Computed values

compound, symmetry, system, theory, remark, result
"SnS-type single-layer SiGeSeTe (top sublayer Si + Te, bottom sublayer Ge + Se)", -, "in a form that is relaxed from a start with the two planes slid opposite ways, and the metals close together between the chalcogens, on the polar form's lattice", DFT (LDA), "not checked against measurements; the gap closes, so it's sensitive to the k-mesh", energy relative to the polar form -160.77 meV per 4-atom cell
monoclinic HfO2, P21/c, "defect pair of the H interstitial and Hf-site Ca, charge 0, spin 1/2, about C1 symmetry, nucleus: O with 2 Hf at 2.07 to 2.12 Å, 1 O at 2.31 Å and 1 Ca at 2.48 Å, with the most spin", r²SCAN on HSE06 geometries, this charge is never the stable one; in a test radical the isotropic part was over 25% off the all-electron value, isotropic ¹⁷O hyperfine coupling a -83.9 MHz; axial ¹⁷O hyperfine coupling b (A∥ = a + 2b) -89.4 MHz
clean (110) facet of NiAl, -, "ordered monolayer of the phosphonic acid C6H2F5O3P (R-PO(OH)2 → RPO3H* + ½ H2, R = pentafluorophenyl)", r²SCAN+rVV10 on rev-vdW-DF2 geometries, this kind of calculation missed its lab check, "packing density with the lowest energy per molecule (out of 2.89, 3.46 and 4.33) 4.33 molecules/nm²"
bilayer of WSSe (Se-W-S from the bottom) on WSSe (S-W-Se from the bottom) sliding from AbA BcB to AbA CaC stacking, -, "in-plane lattice strained -2% along both axes, site letters run upward, cations lowercase and anions uppercase", DFT (LDA), the same calculation in r2SCAN+rVV10 missed its lab check, width of a shear domain wall (Frenkel-Kontorova model) 4.56 nm